First-principles data

## Al3InN4 (Cm), -1.5% uniaxial strain along [010]
r2SCAN results
remark: doubtful
reciprocal of the direction-averaged inverse hole effective mass: 0.820 m0

## Hf2Ba2O5S (I4/mmm), -2.25% uniaxial strain along [110]
PBE results
reciprocal of the direction-averaged inverse hole effective mass: 0.504 m0
strain energy: 6.710 meV/atom
σ (uniaxial, tension positive): -5.859 GPa